cubic potassium hexachlororhenate(IV), under uniaxial strain of +3% in the [001] direction / DFT (LDA) (remark: not the ground state) / magnetic moment 0.33 μ_B/atom
Ti2PtAl3 (space group P63/mmc), +3% biaxial strain in the (0001) plane / MS-B86bl (remark: doubtful) / elastic strain energy 20.09 meV/atom / average in-plane stress (σ<sub>xx</sub> + σ<sub>yy</sub>)/2 (tensile > 0) 6.639 GPa